{"formula": "MoC", "sg": "P-6m2", "case": "Na on Mo's site", "xc": "r2SCAN", "q_Bader(Na) [e]": 0.77, "atomic magnetic moment of sodium [Bohr magnetons]": 0, "relaxation volume ΔV_rel [Å^3]": 3.0, "d_min(Na-C) [Å]": 2.34, "d_min(Na-Mo) [Å]": 2.77}
{"formula": "RuSi", "sg": "Pm-3m", "case": "Na diffusion by exchange with a vacancy, on the Ru sublattice, in a pair with one Ru vacancy", "xc": "r2SCAN", "Bader charge of Na in the lowest-energy configuration [e]": 0.75, "local magnetic moment on Na in the most stable configuration [Bohr magnetons]": 0, "ΔV_rel (ground state) [Å^3]": -0.3, "shortest Na–Si interatomic distance in the most stable configuration [Å]": 2.59, "shortest Na–Ru interatomic distance in the most stable configuration [Å]": 2.91}
{"formula": "Ta2N", "sg": "P-31m", "case": "diffusion of interstitial Na", "xc": "r2SCAN", "QTAIM (Bader) net atomic charge of Na at the saddle point [e]": 0.66, "magnetic moment of Na at the transition state [Bohr magnetons]": 0, "transition-state relaxation volume [Å^3]": 14.9, "closest Na-Ta contact in the saddle-point configuration [Å]": 2.17, "closest Na-N contact in the saddle-point configuration [Å]": 2.34}
{"formula": "VN", "sg": "P-6m2", "case": "Na migration by the interstitial mechanism", "xc": "r2SCAN", "remark": "a structure wasn't relaxed in its final electronic state", "QTAIM (Bader) net atomic charge of Na at the saddle point [e]": 0.67, "magnetic moment of Na at the transition state [Bohr magnetons]": 0, "transition-state relaxation volume [Å^3]": 15.0, "closest Na-N contact in the saddle-point configuration [Å]": 1.83, "closest Na-V contact in the saddle-point configuration [Å]": 2.19}
{"formula": "amorphous Ir45Ta55 with one Ir atom replaced by Na", "case": "site average", "xc": "r2SCAN", "remark": "a learned potential made the glass", "net atomic charge of Na from Bader analysis [e]": 0.72, "QTAIM atomic volume of Na [Å^3]": 6.5, "on-site magnetic moment of Na [Bohr magnetons]": 0, "minimum interatomic distance to Na [Å]": 2.60}